DFT results

Calculations on orthorhombic tantalum tungsten molybdenum arsenide TaWMo<sub>2</sub>As<sub>4</sub> (space group Pmm2) (constrained to the TaWMo<sub>2</sub>P<sub>4</sub> lattice) with r2SCAN yield a mean distance to the nearest neighbour of 2.467 Å and a mean distance from the As site to its 6 nearest neighbours of 2.474 Å.
With r2SCAN, we obtain for cubic intermetallic SrAg<sub>5</sub> (space group F-43m) (constrained to the CaAg<sub>5</sub> lattice) a mean distance to the nearest neighbour of 2.912 Å and a mean distance from the Sr site to its 16 nearest neighbours of 3.277 Å.
Calculations on tetragonal Ca<sub>2</sub>Sr<sub>2</sub>Sb<sub>2</sub>S (space group I4/mmm) (constrained to the Sr<sub>2</sub>Ca<sub>2</sub>Bi<sub>2</sub>S lattice) with HSE06 yield a mean distance to the nearest neighbour of 2.957 Å and a mean distance from the Sb site to its 9 nearest neighbours of 3.596 Å.
With r2SCAN, we obtain for orthorhombic radium barium oxide Ra<sub>3</sub>BaO<sub>4</sub> (space group Cmmm) (constrained to the Ra<sub>3</sub>SrO<sub>4</sub> lattice) a mean distance to the nearest neighbour of 2.781 Å and a mean distance from the Ba site to its 6 nearest neighbours of 2.768 Å.
Calculations on tetragonal ordered Mg<sub>0.75</sub>Zn<sub>0.25</sub>O (space group P4/nmm) ((001) in-plane biaxial strain of -2.25%, no out-of-plane cell relaxation) with r2SCAN yield a mean distance to the nearest neighbour of 2.062 Å, a shortest distance from O to its first shell of neighbours of 2.062 Å and a longest distance from O to its first shell of neighbours of 2.142 Å.
Calculations on rhombohedral lead silicide Pb<sub>3</sub>Si<sub>4</sub> (space group R-3m) (constrained to the Sn<sub>3</sub>Si<sub>4</sub> lattice) with r2SCAN yield a mean distance to the nearest neighbour of 2.490 Å and a mean distance from the Pb site to its 4 nearest neighbours of 2.620 Å.
Calculations on tetragonal BiSn<sub>3</sub>Al<sub>2</sub>Au<sub>4</sub>Sb<sub>2</sub> (space group I-42m) (constrained to the Au<sub>4</sub>In<sub>2</sub>Sn<sub>3</sub>BiSb<sub>2</sub> lattice) with r2SCAN yield a mean distance to the nearest neighbour of 2.870 Å and a mean distance from the Al site to its 4 nearest neighbours of 2.756 Å.
With r2SCAN, we obtain for MgNi2Al (space group P4/mmm) (+2.25% uniaxial strain along [110], other dimensions held) a mean distance to the nearest neighbour of 2.502 Å, a shortest distance from Mg to its first shell of neighbours of 2.657 Å and a longest distance from Mg to its first shell of neighbours of 3.064 Å.